Compound, System, Theory, Remark, C_Q (e²qQ/h) of ¹⁷O [MHz], Quadrupolar asymmetry
reduced-density amorphous InGaZnO4 (ρ = 5.24 g cm⁻³), "O atom (bonded to 2 In and 1 Ga at 1.97 to 2.08 Å), defect-free, melt-quenched sample 6", DFT (r2SCAN), such values missed their lab check; a learned potential made the glass, 4.80, 0.23